Computed values

Crystal & System & Functional & Remark & lg(r$_{net}$ / s⁻¹) per site, competing pathways excluded, T = 150 °C & lg(r$_{net}$ / s⁻¹) per site, competing pathways excluded, T = 250 °C & lg(r$_{net}$ / s⁻¹) per site, competing pathways excluded, T = 350 °C \\
\hline
amorphous SiO2 with 4.1 OH per nm² & reaction O-H* + Hf(MeCp)2Me(OMe) → O-Hf(MeCp)2(OMe)* + CH4 (Hf(MeCp)2Me(OMe) = methoxo(methyl)bis(methylcyclopentadienyl)hafnium) at a full inhibitor layer of trimethoxy(propyl)silane (bound by Si(nPr)(OMe)3 + H* → SiC5H13O2* + CH4O; 2.8 per nm²), less one molecule per cell,, 1.45 nm² cell, gas at 10 Pa & transition-state theory on HSE06-D3(BJ)//r2SCAN+rVV10 & not checked against measurements; a spectator ligand has slipped on or left its metal; an unconfirmed saddle; one patch of a glass that a learned potential made; the separated products may be too high; the slab has a lower form; with estimated vibrations & -7.5 & -6.6 & -6.0 \\